Formula & Space group & Case & Method & Remark & Result \\
\hline
SnSi2O6 & C2 & -3% uniaxial strain along [100] & GGA-PBEsol & without LO-TO splitting & highest-frequency Γ mode without LO–TO splitting 1056 1/cm \\
4H-GeC & - & biaxially strained by -2% in the (0001) plane & GGA-PBEsol & without LO-TO splitting & highest-frequency Γ mode without LO–TO splitting 789 1/cm \\
MgPbC$_{2}$N$_{4}$ & C2/m, no. 12 & - & PET-OMAD-S (machine-learned potential) & - & Hill-averaged shear modulus G$_{H}$ 22.07 GPa; Young's modulus (Voigt–Reuss–Hill average) 60.01 GPa \\
rock-salt ZrN & Fm$\bar{3}$m, no. 225 & biaxially strained by -1.5% in the (001) plane & PET-MAD-S 1.6 (machine-learned potential) & - & total energy per atom referenced to zero strain 9.375 meV per atom; mean biaxial stress (tension positive) -8.621 GPa \\